Calculated properties

compound, symmetry, case, method, remark, γ_surf [J/m^2]
MoSi2-type Ti2Zn, -, "(001) slab, 10.7 Å film", LDA, doubtful: it includes the strain energy of another functional's geometry, 2.6
Cd3 S2 Se1, Cmc21, "(110) slab, 18.8 Å film", PBEsol, -, 0.4
C1 Ge1 Si2, P3m1, "(11-20) slab, 8.6 Å film", LDA, -, 0.4
ordered In0.5Al0.5As0.5Sb0.5, R3m, "(11-20) slab, 6.6 Å film", PBEsol, doubtful: it includes the strain energy of another functional's geometry, 0.6
beta-molybdenum digermanide, -, "(001) slab, 12.3 Å film", PET-OMAD-S (machine-learned potential), -, 1.6
AuCoAs2, P-3m1, "(10-10) surface, 13.3 Å film", PET-OMat-S (machine-learned potential), -, 0.6
Mo1 Ta1 W1, Fmm2, "(100) slab, 7.9 Å film", LDA, -, 3.9
cubic indium(III) nitride, -, "(110) slab, 8.8 Å film", PBEsol, -, 1.5
ordered Si0.5Ge0.5O2, P21, "(100) slab, 4.4 Å film", LDA, doubtful: it includes the strain energy of another functional's geometry, 0.6
Ni1 Si3 Y1, Cmmm, "(100) slab, 3.9 Å film", PBEsol, -, 1.7
scandia, R-3c, "(0001) slab, 9.4 Å film", PBE, doubtful: it includes the strain energy of another functional's geometry, 1.4
Al3Ga3As4Sb2, Cm, "(010) surface, 18.8 Å film", RPBE, doubtful: it includes the strain energy of another functional's geometry, 0.5